Al5PdRh4 (P4/mmm, tetragonal), (110) facet, 8.3-Å-thick slab | rev-vdW-DF2 (remark: doubtful: it includes the strain energy of another functional's geometry) | surface energy σ: 1.9 J m⁻²
C2CuNa (P4/mmm, tetragonal), (110) facet, 10.5-Å-thick slab | r2SCAN+rVV10 (remark: doubtful: it includes the strain energy of another functional's geometry) | surface energy σ: 0.3 J m⁻²
Nb2S (C2/m, monoclinic), (100) facet, 13.6-Å-thick slab | PBEsol | surface energy σ: 1.2 J m⁻²
ScSnSr (P4/nmm, tetragonal), (100) facet, 7.2-Å-thick slab | WC (remark: doubtful: it includes the strain energy of another functional's geometry) | surface energy σ: 0.9 J m⁻²
CHfN2Nb2 (I4mm, tetragonal), (100) facet, 9.4-Å-thick slab | r²SCAN | surface energy σ: 2.9 J m⁻²
Cu2PtRh (R3m, rhombohedral), (11-20) facet, 8.0-Å-thick slab | r²SCAN | surface energy σ: 2.1 J m⁻²
CrRu3 (P63/mmc), (0001) surface, 6.3 Å film | LDA (remark: doubtful: it includes the strain energy of another functional's geometry) | surface energy σ: 3.0 J m⁻²
Ge2Ni2TiZr (R3m, rhombohedral), (11-20) facet, 6.0-Å-thick slab | r²SCAN | surface energy σ: 2.3 J m⁻²
AuCuGaSc (F-43m, cubic), (110) facet, 8.9-Å-thick slab | r2SCAN+SOC (remark: doubtful: it includes the strain energy of another functional's geometry) | surface energy σ: 1.2 J m⁻²
Cu3Ni (R-3m, rhombohedral), (11-20) facet, 6.2-Å-thick slab | EAM (force field) | surface energy σ: 2.4 J m⁻²
CrNi4 (I4/m), (001) surface, 6.9 Å film | r²SCAN | surface energy σ: 2.2 J m⁻²
LiInSe2 (R-3m), (10-10) surface, 11.2 Å film | PET-OMAD-S (machine-learned potential) | surface energy σ: 0.8 J m⁻²
LaPd4Sn2 (P42/mnm, tetragonal), (001) facet, 6.3-Å-thick slab | MACE-MPA-0 (machine-learned potential) | surface energy σ: 1.1 J m⁻²
zircon-type CrEuO4, (110) facet, 7.7-Å-thick slab | MACE-MPA-0 (machine-learned potential) | surface energy σ: 0.6 J m⁻²
Al2In2PSb3 (Cm, monoclinic), (010) facet, 4.4-Å-thick slab | HSEsol (remark: doubtful: it includes the strain energy of another functional's geometry) | surface energy σ: 0.5 J m⁻²
Co5GaMn6 (Cmmm, orthorhombic), (010) facet, 18.1-Å-thick slab | PET-OMat-S (machine-learned potential) | surface energy σ: 2.3 J m⁻²
CaGa2Ni2 (I4/mmm, tetragonal), (100) facet, 6.1-Å-thick slab | HSE06 (remark: doubtful: it includes the strain energy of another functional's geometry) | surface energy σ: 1.1 J m⁻²
GeWZr (Pnma, orthorhombic), (001) facet, 12.4-Å-thick slab | HSEsol+SOC (remark: doubtful: it includes the strain energy of another functional's geometry) | surface energy σ: 2.7 J m⁻²
BiCaIO2 (Cmcm, orthorhombic), (110) facet, 20.9-Å-thick slab | HSE06 | surface energy σ: 0.6 J m⁻²
Ag3Cu (P4/nmm, tetragonal), (101) facet, 8.4-Å-thick slab | HSE06 (remark: doubtful: it includes the strain energy of another functional's geometry) | surface energy σ: 1.0 J m⁻²
Cu4Ge2Ti3 (P-62m, hexagonal), (10-10) facet, 15.9-Å-thick slab | r2SCAN+rVV10 (remark: doubtful: it includes the strain energy of another functional's geometry) | surface energy σ: 2.3 J m⁻²
PtGeTe (Pca21), (010) surface, 6.3 Å film | r²SCAN | surface energy σ: 0.5 J m⁻²
Sc4IrCoNi2 (R-3m), (11-20) surface, 11.1 Å film | PBEsol | surface energy σ: 1.7 J m⁻²
Ta2VSi2 (P4/mbm), (100) surface, 9.7 Å film | PBEsol | surface energy σ: 2.9 J m⁻²
La2Mg5Y (I4/mmm, tetragonal), (110) facet, 12.9-Å-thick slab | r²SCAN | surface energy σ: 0.9 J m⁻²
IrNiSn4 (P4/mmm, tetragonal), (101) facet, 3.6-Å-thick slab | HSE06 (remark: doubtful: it includes the strain energy of another functional's geometry) | surface energy σ: 0.8 J m⁻²
Ag3Te (P63/mmc), (0001) surface, 9.5 Å film | HSE06 (remark: doubtful: it includes the strain energy of another functional's geometry) | surface energy σ: 0.5 J m⁻²
Ba2Au2Sn (Immm), (100) surface, 9.5 Å film | HSEsol (remark: doubtful: it includes the strain energy of another functional's geometry) | surface energy σ: 0.6 J m⁻²
ScO2 (scandium dioxide) (C2/m, monoclinic), (010) facet, 5.0-Å-thick slab | r²SCAN | surface energy σ: 1.6 J m⁻²
NiRb2Sb2 (Cmcm, orthorhombic), (100) facet, 7.3-Å-thick slab | PBEsol+U (remark: doubtful: it includes the strain energy of another functional's geometry) | surface energy σ: 0.2 J m⁻²
Cs5CuSb2 (R-3m, rhombohedral), (10-10) facet, 9.2-Å-thick slab | MACE-MPA-0+D3(BJ) (machine-learned potential) | surface energy σ: 0.3 J m⁻²
Al3Au2Hf2IrZr (Amm2, orthorhombic), (010) facet, 11.6-Å-thick slab | TM (remark: doubtful: it includes the strain energy of another functional's geometry) | surface energy σ: 2.2 J m⁻²